Simulation summary

1. La6As3P2S (C2/m): r2SCAN+rVV10 interband ε2 (3 eV) 7.4, interband ε2 (5 eV) 7.7
2. Rh1 Sc2 (I4/mcm): r²SCAN states at the Fermi level per eV per atom of its element (Sc 3d) 1.13, states at the Fermi level per eV per atom of its element (Rh 4d) 0.17